{"compound": "UO2", "space_group": "Fm-3m, cubic", "method": "BEEF-vdW", "spin moment at the U site [μB]": 1.77, "observed": "ordered moment = 1.8 μB (fluorite, for U, 0 K)"}
{"compound": "AlB2-type UB2", "method": "BEEF-vdW", "spin moment at the U site [μB]": 0.00}
{"compound": "UB4", "space_group": "P4/mbm, tetragonal", "method": "PBE+D3", "spin moment at the U site [μB]": 0.69}
{"compound": "L12 UAl3", "method": "vdW-DF-cx", "spin moment at the U site [μB]": 1.98}
{"compound": "URu2Si2", "space_group": "I4/mmm", "method": "r2SCAN+D4", "spin moment at the U site [μB]": 2.24, "observed": "ordered moment = 0.03 μB (CeCu2Si2 type, for U)"}
{"compound": "USi3", "space_group": "Pm-3m", "method": "LAK", "spin moment at the U site [μB]": 1.37}
{"compound": "UO", "space_group": "Fm-3m", "method": "HSEsol", "spin moment at the U site [μB]": 1.76}
{"compound": "U3Si", "space_group": "I4/mcm", "method": "rVV10", "spin moment at the U site [μB]": 0.00}
{"compound": "UN", "space_group": "Fm-3m", "method": "revPBE+D3", "spin moment at the U site [μB]": 0.98, "observed": "ordered moment = 0.75 μB (NaCl type, for U, extrapolated to 0 K, neutron diffraction)"}
{"compound": "USi2", "space_group": "I41/amd", "method": "SCAN", "spin moment at the U site [μB]": 2.01}